Calculated properties

r²SCAN ΔSCF on r²SCAN+rVV10 geometries run on β-Ga2O3 (010) surface without adsorbates, surface Ga atom (bonded to 3 O, and to Cl of the adsorbate; 0.1 Å below the adsorbate-free surface's top heavy atom) beside reacted Cl2 (split into Cl (on O) and Cl (on Ga)), adsorbed at a surface density of 0.73 × 10¹⁴ per cm² (remark: its lab check passed, but had no case like this; the surface is metastable, as it has a lower form; other products may be lower) finished: binding energy offset of the gallium 2p3/2 photoemission peak from the substrate's own peak = 0.20 eV, ΔBE_initial(Ga 2p3/2) vs. substrate peak = 0.25 eV, final-state relaxation term in BE(Ga 2p3/2) − BE(substrate Ga 2p3/2) = -0.05 eV
PBEsol ΔSCF on r²SCAN+rVV10 geometries run on In0.5Ga0.5As(110) (clean surface), surface Ga atom (bonded to 3 As, and to Cl of the adsorbate; 0.4 Å below the adsorbate-free surface's top heavy atom) beside reacted SiH2Cl2 (split into ClH2Si (on As) and Cl (on Ga)), adsorbed at a surface density of 0.69 × 10¹⁴ per cm² (remark: its lab check passed, but had no case like this; the alloy is an ordered stand-in; other products may be lower) finished: binding energy offset of the gallium 2p3/2 photoemission peak from the substrate's own peak = 0.11 eV